Simulation summary

Na4Ag2PSb (space group Amm2), neutral Sb vacancy, 32-atom cell, from the pure elements by DFT-PBEsol => ΔEf 2.33 eV
Mo4V (space group C2/m), (100)-oriented surface, film 18.9 angstroms in thickness by r2SCAN+SOC => electronic DOS in a window of about ±0.2 eV centered on the Fermi energy 0.635 states/eV per atom
ordered PtGe0.5Si0.5 (space group Pmma) by DFT-PBEsol => lowest optical phonon frequency at Γ (imaginary shown as negative) 56.88 1/cm
ordered CoGa0.2Al0.8 (space group P4/mmm) by DFT-PBEsol => average volume per atom 11.3 A^3/atom
NaKPH (space group P3m1), (11-20)-oriented surface, film 14.9 angstroms in thickness by HISS => calculated band gap 1.81 eV
MoO2 (space group R3m), Se substituting for O (site 1 of 2), 1 in 24 by r2SCAN+D3(BJ) => substitutional energy 2.63 eV
GaAuMg2Sr (space group I4mm), (100)-oriented surface, film 6.6 angstroms in thickness by DFT-PBEsol => E_vac − EF 3.32 eV
Sr2Pd4GeBi3 (space group P-4m2), neutral vacancy on the Bi sublattice (5-fold site), 30-site supercell, all Δμ = 0 relative to the elemental phases by DFT (r2SCAN) => ΔEf 1.88 eV
ordered Hg0.25Zn0.75S (space group Pmn2_1), B incorporated on the Zn sublattice (site 1 of 2), 8.33% B doping by DFT (r2SCAN) => lattice parameter a 7.853 angstrom, cell parameter along the b axis 6.620 angstrom, lattice parameter c 6.332 angstrom, average bond length at the dopant site (4 nearest neighbors) 1.970 angstrom, relative change in volume per atom -2.006 %
molybdenum (Mo), substitutional Ag atom, site fraction 1/32 by r2SCAN+D3(BJ) (remark: doubtful) => substitutional energy 1.89 eV
IrMo2ReTa4 (space group Pmmm) by TPSS => electronic DOS in a window of about ±0.4 eV centered on the Fermi energy 0.468 states/eV per atom
cubic perovskite cesium calcium hydride by vdW-DF => hole effective mass mh* harmonically averaged over directions 1.060 m_e, G_VRH 19.25 GPa, Hill-averaged Young's modulus 44.81 GPa, elastic tensor component C11 44.97 GPa, elastic tensor component C12 10.84 GPa, elastic tensor component C44 20.87 GPa